DFT results

amorphous HfO2 with 6.7 OH per nm², after adsorbing 6.7 HF per nm² (1.20 nm² cell) was studied in r2SCAN+rVV10 (remark: a rebuilt layer, which a real surface needn't reach; from a provisional projection; one patch of a glass that a learned potential made), where its mean ICOHP of the intact back bonds to Hf before the modification (surface O bonded to 1 H of the added atoms) equals -4.55 eV and its mean ICOHP of the intact back bonds to Hf after the modification (surface O bonded to 1 H of the added atoms) equals -3.15 eV.